Calculated properties

We ran WC on Au$_4$Rb$_2$K$_4$BrCl in I$\bar{4}$m2 (remark: doubtful: it includes the strain energy of another functional's geometry) and found that its energy of mixing from Rb6Au4BrCl and K6Au4BrCl in the I4/mmm structure is 1.123 meV/atom.